When O at an interstitial site near the interface between (11-20)-oriented 4H-SiC and its SiO2 overlayer (0.6 Å into the amorphous SiO2 from interface 1, bonded to 2 Si at charge +2, bonded to 2 Si at charge -2) is calculated with HISS (remark: one site in one model; shallow levels aren't counted; its rebonding leaves an atom further out short of a bond; the defect moves or rebonds away from this site; its depth differs with its charge), the most stable defect charge state at the valence-band edge of 4H-SiC is 2 e and the q(EF = EC), 4H-SiC is -2 e.